Compound & System & Method & Remark & a$_{iso}$ (69Ga, atom with the most spin, q = +3) [MHz] \\
\hline
O vacancy with 2 H atoms added near the interface between amorphous SiO$_2$ and β-Ga$_2$O$_3$(-201) & distance into β-Ga$_2$O$_3$ from interface 1: 1.0 Å & HSE06 hybrid DFT & one site in one model; the passivant doesn't stay bonded at the defect; the defect moves or rebonds away from this site; its depth differs with its charge; this method missed its lab check & 5667.6 \\